PET-OMat-S (machine-learned potential) predicts that AlCo₄Fe₂Ga (No. 123) ((1+1) SL) has a B_0 of 196 GPa.
HSE predicts that As₂Mg (No. 98) has a B_0 of 42 GPa.
HSE predicts that AlSe (No. 225) has a B_0 of 73 GPa.
MACE-MPA-0 (machine-learned potential) gives Al₂Co₂Pt₂TaTi (No. 10) ((2+2) SL) a B_0 of 201 GPa.
PET-MAD-S 1.6 (machine-learned potential) gives GeRu₂Si (No. 225) ((1+1) SL) a B_0 of 217 GPa.
SevenNet-l3i5 (machine-learned potential) gives Al₃Co₂Mo (No. 123) a B_0 of 183 GPa.
SevenNet-0 (machine-learned potential) gives KO₂Rb (No. 39) ((1+1) SL) a B_0 of 32 GPa.
MACE-MPA-0 (machine-learned potential) gives CaS₂Y (No. 123) a B_0 of 74 GPa.
AM05 gives CaO₂Sr (No. 166) ((1+1) SL) a B_0 of 100 GPa.
MACE-MPA-0 (machine-learned potential) predicts that CoMnZn₂ (No. 123) has a B_0 of 143 GPa.
SevenNet-l3i5 (machine-learned potential) gives La₂O₂STe (No. 12) ((4+4) SL) a B_0 of 72 GPa.
SevenNet-0 (machine-learned potential) predicts that BaNi₂Sn₂Sr (No. 11) ((2+2) SL) has a B_0 of 29 GPa.
SevenNet-0 (machine-learned potential) predicts that BiO₃Y (No. 164) ((2+2) SL) has a B_0 of 127 GPa.
Stillinger-Weber (force field) predicts that Cd₃SSeTe₄Zn₃ (No. 6) ((1+1) SL) has a B_0 of 57 GPa.
MACE-MPA-0 (machine-learned potential) predicts that AlRuTi (No. 51) ((2+2) SL) has a B_0 of 133 GPa.
SevenNet-l3i5 (machine-learned potential) gives Hf₃NiPt₂ (No. 11) a B_0 of 150 GPa.
PET-OMAD-S (machine-learned potential) gives AlInK₂Sb₂ (No. 10) ((2+2) SL) a B_0 of 22 GPa.
SevenNet-0 (machine-learned potential) predicts that AsInSeZn (No. 160) has a B_0 of 46 GPa.
PET-OMAD-S (machine-learned potential) gives PSb₂Y₃ (No. 139) a B_0 of 69 GPa.
EAM (force field) predicts that AgAuCu₄ (No. 38) ((1+1) SL) has a B_0 of 118 GPa.
rVV10 predicts that NbSSe (No. 160) ((1+1) SL) has a B_0 of 49 GPa.
HSE predicts that AlPt₂ (No. 139) has a B_0 of 216 GPa.
PET-OMat-S (machine-learned potential) gives Ag₂LuTe₄Y (No. 164) ((1+1) SL) a B_0 of 46 GPa.
r²SCAN gives MnRhCoGa (F-43m) a B_0 of 171 GPa.